Simulation summary

compound, symmetry, functional, result
orthorhombic Sr₄Al₅Si₆, "Cmc2₁, No. 36", DFT-r2SCAN, "electrons per atom (filled shells, Al 3p) 2.0; band centre from the Fermi level (filled shells, Al 3p) -4.42 eV; electrons per atom (filled shells, Si 3p) 3.4; band centre from the Fermi level (filled shells, Si 3p) -2.78 eV"
orthorhombic BaP, "Pbca, No. 61", r2SCAN+rVV10, formation energy -1.23 eV/atom
tetragonal La₅Cu₅O₁₃, "P4/m, No. 83", DFT-r2SCAN, states at the Fermi level per eV per atom of its element (La 5d) 0.007; states at the Fermi level per eV per atom of its element (La 4f) 0.005; states at the Fermi level per eV per atom of its element (Cu 3d) 0.22; states at the Fermi level per eV per atom of its element (O 2p) 0.095
orthorhombic Zr₃TiAs₂, "Immm, No. 71", DFT-r2SCAN, field gradient Vzz (Ti) -3.40 ×10²¹ V/m²; field gradient's asymmetry (Ti) 0.33; quadrupole coupling size (Ti) 20.3 MHz; highest NQR line (Ti) 4.31 MHz; field gradient Vzz (As) -1.08 ×10²¹ V/m²; field gradient's asymmetry (As) 0.16
orthorhombic Rb₂OSeCl₄, "Cmcm, No. 63", r2SCAN+rVV10 shifted to the HSE06 gap, refractive index at long wavelengths 1.87; electronic permittivity 3.51; refractive index at 589 nm 1.95; birefringence at long wavelengths 0.288; birefringence at 589 nm 0.358; Abbe number 15
monoclinic K₂WO₃S, "C2/m, No. 12", DFT-r2SCAN, "electrons per atom (filled shells, K 3p) 6.0; band centre from the valence band top (filled shells, K 3p) -12.05 eV; electrons per atom (filled shells, W 5d) 3.5; band centre from the valence band top (filled shells, W 5d) -3.86 eV; electrons per atom (filled shells, O 2p) 4.8; band centre from the valence band top (filled shells, O 2p) -2.66 eV"
YCuSb, P-6m2, DFT-r2SCAN, elastic constant (C11) 182 GPa; elastic constant (C12) 84.1 GPa; elastic constant (C13) 37.8 GPa; elastic constant (C33) 129 GPa; elastic constant (C44) 51.1 GPa
monoclinic TaSbSe₄, "C2/m, No. 12", r2SCAN+rVV10, states at the Fermi level 0.18 per eV per atom
FrZn4P3, P4/mmm, DFT-r2SCAN, "electrons per atom (filled shells, Zn 3d) 10; band centre from the valence band top (filled shells, Zn 3d) -7.38 eV; electrons per atom (filled shells, P 3p) 4.7; band centre from the valence band top (filled shells, P 3p) -2.79 eV"
hexagonal Tl₃OI, "P6₃/mmc, No. 194", r2SCAN+rVV10, distance to the next valence band 0.55 eV
GaTe, C2/m, r2SCAN+rVV10 shifted to the HSE06 gap, calculated onset above band gap 0.89 eV; onset of direct absorption at 10 per μm 2.49 eV; direct absorption at 589 nm 4.2 per μm; efficiency of an ideal solar cell 0.5 μm thick by direct absorption 6.5 %
monoclinic CrCl₂F₄, "C2/m, No. 12", r2SCAN+rVV10, permittivity at 633 nm (ε1) 2.7; permittivity at 633 nm (ε2) 0.07